{"formula": "Sc4Ru3Si", "sg": "P4/mmm, #123", "xc": "PBEsol", "formation enthalpy [eV atom⁻¹]": -0.61}
{"formula": "La2ScTiO6", "sg": "P21/c, #14", "case": "(010) slab, 8.5 Å film", "xc": "HSE06", "⟨dNN⟩ [angstrom]": 2.074, "extent of the slab's atomic coordinates along the surface normal [angstrom]": 7.541, "shortest interatomic distance d_min [angstrom]": 1.854}
{"formula": "VPt3S3Se5", "sg": "Cm, #8", "xc": "r²SCAN", "remark": "doubtful: it includes the strain energy of another functional's geometry", "formation enthalpy [eV atom⁻¹]": -0.52}
{"formula": "BaYAgS2Se", "sg": "Cmcm, #63", "case": "neutral barium self-interstitial, 36-atom cell", "xc": "r2SCAN+rVV10", "computed largest energy gap near the Fermi level [eV]": 1.655, "computed energy gap between occupied and unoccupied states [eV]": 0.000}